First-principles data

[HSE06] silver bismuth tungsten oxide AgBiW2O8 (space group C2/m, no. 12), neutral silver self-interstitial, vs. pure elements, 24 atoms/cell (remark: doubtful: it includes the strain energy of another functional's geometry): energy of formation = 3.1 eV
[HSE06] RbGeO6I (space group P312, no. 149), neutral germanium self-interstitial, vs. pure elements, 27 atoms/cell: energy of formation = 0.9 eV